Calculated properties

wurtzite AlP(10-10) surface, slab thickness = 6.7 Å by r²SCAN => mean distance to the nearest neighbour 2.297 Å, distance between the film's outermost nuclei 4.832 Å, shortest distance between two atoms 2.255 Å
2H-TaS2 (P6_3/mmc), nanosheet, N = 3 layers by r²SCAN+D3(BJ) => mean distance to the nearest neighbour 2.466 Å, height between the outermost atoms 15.22 Å, mean spacing of the layers 6.058 Å
β-WB(001) surface (Cmcm), slab thickness = 10.9 Å by GGA-PBE => mean distance to the nearest neighbour 2.071 Å, distance between the film's outermost nuclei 9.283 Å, shortest distance between two atoms 1.822 Å
hexagonal MoP(11-20) surface, slab thickness = 9.7 Å by GGA-PBE => mean distance to the nearest neighbour 2.428 Å, distance between the film's outermost nuclei 8.405 Å, shortest distance between two atoms 2.379 Å
SiC(10-10) surface (P6_3/mmc), slab thickness = 7.5 Å by GGA-PBE => mean distance to the nearest neighbour 1.997 Å, distance between the film's outermost nuclei 6.431 Å, shortest distance between two atoms 1.972 Å
Bi2Sb2Se3S3 (Cm), sheet, 1 layer by PBE+D3(BJ) => mean distance to the nearest neighbour 2.793 Å, height between the outermost atoms 6.824 Å, lattice constant a 3.999 Å, lattice constant b 6.926 Å
ordered ZnS0.5Se0.5(11-20) surface (P3m1), slab thickness = 5.8 Å by GGA-PBEsol => mean distance to the nearest neighbour 2.301 Å, distance between the film's outermost nuclei 4.304 Å, shortest distance between two atoms 2.241 Å
TaW2S6, nanosheet by GGA-PBEsol => mean distance to the nearest neighbour 2.408 Å, height between the outermost atoms 3.102 Å, lattice constant a 5.560 Å, mean distance from W to its 6 nearest neighbours 2.404 Å, mean distance from Ta to its 6 nearest neighbours 2.443 Å